r2SCAN gives orthorhombic YCoGa3Ge (space group Cmcm, orthorhombic) a V/N of 16.8 Å^3/atom.
a calculation of effective masses (r2SCAN on HSE06's structure, without spin-orbit coupling) predicts that tetragonal MgZrN2 (space group I4_1/amd, tetragonal) has a DOS effective mass of electrons m_de of 0.39 m₀, a hole density-of-states effective mass of 1.28 m₀, a mean hole effective mass m_h* of 0.59 m₀, a minimum interband spacing to the next-higher band over near-edge electron states of 1.91 eV, an electron effective mass in the lightest direction of 0.21 m₀ and a largest principal value of the conduction-band effective mass tensor of 1.50 m₀.